Calculated properties

Compound, Symmetry, Method, Remark, Result
ZrSiC2, "P3m1, no. 156", PBEsol, doubtful: the cell is unstable against strain in DFT, elastic constant C11 279.2 GPa; elastic constant C12 101.3 GPa; elastic constant C13 105.1 GPa; elastic constant C33 331.9 GPa; elastic constant C44 -28.13 GPa
KAgBrI, "R3m, no. 160", MACE-MPA-0 (machine-learned potential), -, elastic constant C11 -4.41 GPa; elastic constant C12 45.21 GPa; elastic constant C13 14.91 GPa; elastic constant C33 27.67 GPa; elastic constant C44 -6.09 GPa
La2NiTiO6, "P4/mmm, no. 123", SevenNet-l3i5 (machine-learned potential), -, elastic constant C11 317.7 GPa; elastic constant C12 113.6 GPa; elastic constant C13 128.8 GPa; elastic constant C33 189.1 GPa; elastic constant C44 -82.97 GPa
MnRuO3, "R3c, no. 161", CHGNet 0.3.0 (machine-learned potential), -, elastic constant C11 149.6 GPa; elastic constant C12 130.7 GPa; elastic constant C13 123.8 GPa; elastic constant C33 147.5 GPa; elastic constant C44 7.00 GPa
K2NCl, "P-6m2, no. 187", PET-MAD-S 1.6 (machine-learned potential), -, elastic constant C11 19.38 GPa; elastic constant C12 22.97 GPa; elastic constant C13 3.92 GPa; elastic constant C33 21.43 GPa; elastic constant C44 7.09 GPa
In2Al5BN8, P3m1, PET-MAD-S 1.6 (machine-learned potential), -, elastic constant C11 159.5 GPa; elastic constant C12 258.7 GPa; elastic constant C13 113.0 GPa; elastic constant C33 388.3 GPa; elastic constant C44 71.27 GPa
body-centered cubic nickel, -, MEAM (force field), doubtful: the cell is unstable against strain in DFT, elastic constant C11 91.27 GPa; elastic constant C12 226.8 GPa; elastic constant C44 158.6 GPa
bct Sn, I4/mmm, SevenNet-0 (machine-learned potential), -, elastic constant C11 46.29 GPa; elastic constant C12 50.71 GPa; elastic constant C13 45.82 GPa; elastic constant C33 55.44 GPa; elastic constant C44 2.87 GPa
PbSnAs2, "R3m, no. 160", PET-OMat-S+D3(BJ) (machine-learned potential), -, elastic constant C11 55.99 GPa; elastic constant C12 19.98 GPa; elastic constant C13 14.53 GPa; elastic constant C33 35.22 GPa; elastic constant C44 -10.92 GPa
Ti12In2SnSi, P-6m2, MACE-MPA-0 (machine-learned potential), -, elastic constant C11 146.1 GPa; elastic constant C12 146.3 GPa; elastic constant C13 80.42 GPa; elastic constant C33 224.0 GPa; elastic constant C44 43.67 GPa
niobium, "Fm-3m, no. 225", PBE, doubtful: the cell is unstable against strain in DFT, elastic constant C11 -17.93 GPa; elastic constant C12 255.8 GPa; elastic constant C44 -51.51 GPa
PbCaCu2Se4, "P4/mmm, no. 123", MACE-MPA-0 (machine-learned potential), -, elastic constant C11 71.81 GPa; elastic constant C12 33.55 GPa; elastic constant C13 16.30 GPa; elastic constant C33 69.01 GPa; elastic constant C44 10.00 GPa
Cs2ZrF4Br2, "P4/mmm, no. 123", PET-MAD-S 1.6 (machine-learned potential), -, elastic constant C11 69.68 GPa; elastic constant C12 19.17 GPa; elastic constant C13 9.73 GPa; elastic constant C33 22.02 GPa; elastic constant C44 10.27 GPa
Li2CuP, "Fm-3m, no. 225", vdW-DF-cx, doubtful: the cell is unstable against strain in DFT, elastic constant C11 29.73 GPa; elastic constant C12 74.03 GPa; elastic constant C44 73.67 GPa
In2NSb, "P-4m2, no. 115", r²SCAN, -, elastic constant C11 61.95 GPa; elastic constant C12 87.53 GPa; elastic constant C13 61.65 GPa; elastic constant C33 85.55 GPa; elastic constant C44 22.59 GPa
MgTiO3, P4mm, PBE, doubtful: the cell is unstable against strain in DFT, elastic constant C11 151.8 GPa; elastic constant C12 29.82 GPa; elastic constant C13 30.37 GPa; elastic constant C33 62.39 GPa; elastic constant C44 -110.7 GPa
PbZnNCl, "P3m1, no. 156", PET-OMat-S+D3(BJ) (machine-learned potential), doubtful: the cell is unstable against strain in DFT, elastic constant C11 66.48 GPa; elastic constant C12 24.32 GPa; elastic constant C13 7.39 GPa; elastic constant C33 33.03 GPa; elastic constant C44 -3.36 GPa
B2 TiPd, Pm-3m, r²SCAN, doubtful: the cell is unstable against strain in DFT, elastic constant C11 160.0 GPa; elastic constant C12 170.3 GPa; elastic constant C44 44.40 GPa
copper, "I4/mmm, no. 139", PBEsol, doubtful: the cell is unstable against strain in DFT, elastic constant C11 164.4 GPa; elastic constant C12 179.4 GPa; elastic constant C13 165.7 GPa; elastic constant C33 190.4 GPa; elastic constant C44 114.5 GPa
bcc ruthenium, -, PBE, doubtful: the cell is unstable against strain in DFT, elastic constant C11 50.01 GPa; elastic constant C12 399.0 GPa; elastic constant C44 175.0 GPa
rhombohedral NaAsF6, R-3, MACE-MPA-0 (machine-learned potential), doubtful: the cell is unstable against strain in DFT, elastic constant C11 -11.26 GPa; elastic constant C12 34.41 GPa; elastic constant C13 10.84 GPa; elastic constant C33 29.98 GPa; elastic constant C44 8.13 GPa
Au3Cu3Sn2, "R-3m, no. 166", MACE-MPA-0 (machine-learned potential), -, elastic constant C11 130.4 GPa; elastic constant C12 95.72 GPa; elastic constant C13 79.60 GPa; elastic constant C33 73.40 GPa; elastic constant C44 2.47 GPa
body-centered cubic titanium, -, LDA, doubtful: the cell is unstable against strain in DFT, elastic constant C11 114.5 GPa; elastic constant C12 130.2 GPa; elastic constant C44 38.43 GPa
Ca2NF, P-3m1, PBE, -, elastic constant C11 137.4 GPa; elastic constant C12 45.54 GPa; elastic constant C13 7.14 GPa; elastic constant C33 151.6 GPa; elastic constant C44 -0.68 GPa